DFT results

Calculations on a two-dimensional crystal of tungsten telluride with rSCAN yield an electron affinity of 3.79 eV.

Calculations on a sheet of BaSb2Te4 with DFT (PBE) yield an electron affinity of 4.58 eV.

With DFT (PBEsol), we obtain for a sheet of Mo3S5Te (+1% biaxial strain in its plane) (remark: doubtful) an electron affinity of 3.74 eV.

Calculations on a two-dimensional crystal of WSSe (uniaxial strain εxx = +1%, x ∥ shortest lattice vector) with HSE06@PBE yield an electron affinity of 3.45 eV.

Calculations on a two-dimensional crystal of SnHfS₂Se₂ (uniaxially strained in-plane by +2%, normal to a shortest lattice vector, remaining dimensions unchanged) with DFT (r2SCAN) (remark: doubtful) yield an electron affinity of 6.24 eV.

With DFT (PBE), we obtain for a two-dimensional crystal of molybdenum(IV) sulfide an electron affinity of 4.33 eV.

Calculations on a sheet of CdH2O2 with DFT (PBEsol) yield an electron affinity of 2.06 eV.

Calculations on a two-dimensional crystal of Mo₃WO₁₂ with DFT (PBEsol) (remark: doubtful) yield an electron affinity of 8.02 eV.